DFT results

Formula  Symmetry  System  Functional  Remark  Lowest stable charge state [e]
ordered Sc₀.₁₂₅Al₀.₈₇₅N  Cm  tantalum interstitial, ordered phase of the alloy  DD-RSH-CAM  a lower state may be missing; a charge may not be stable; a further charge may be stable; this method missed its lab check  -3
YAl₃N₄  Cm  cerium replacing aluminum, ordered alloy, Wyckoff position 2a, coordinated by 4 N at an average distance of 1.96 Å  r2SCAN with HSE06 band edges  a charge may not be stable; not checked against measurements  -1
BN  F-43m  bromine replacing nitrogen  r2SCAN with HSE06 band edges  a charge may not be stable  -1
orthorhombic YF₃  Pnma  argon interstitial  r2SCAN with HSE06 band edges  the carriers may be the host's own; a lower state may be missing; a charge may not be stable; a further charge may be stable  -4